Calculated properties

Dy2O3 in Ia-3, Dy-site Co, 8a site, CN = 6 (O), d_avg = 2.28 Å; DD-RSH-CAM (remark: this charge state isn't settled); shortest Co–O separation, defect charge +4 1.84 Å; cobalt displacement from the lattice site in the +4 charge state 0.49 Å
ZnInGaO4 in R3m, Co in an interstitial position; DD-RSH-CAM (remark: this charge state isn't settled); shortest Co–O separation, defect charge +2 2.04 Å
ordered Hf0.5Zr0.5O2 in Cmmm, Co in an interstitial position; r²SCAN; shortest Co–O separation, defect charge +4 1.86 Å; shortest Co–O separation, defect charge +3 1.88 Å; shortest Co–O separation, defect charge -1 1.90 Å